Simulation summary

When cubic CZr2 [#227] is calculated with r2SCAN+SOC, the mean atomic volume is 17.5 Å³ per atom.

When Mo2SiGe [Amm2] is calculated with DFT-HSE06, the calculated band gap is 0.00 eV.

When Li2SnGeS4 [Cm] is calculated with DFT-PBEsol, the average electronic part of the relative permittivity is 7.961 and the n_avg (long-wavelength limit, mean over directions) is 2.821.

We ran DFT-PBEsol on Pt8B3C [P4/mmm] and found that its DOS near EF (about ±0.4 eV) is 0.325 states/eV per atom.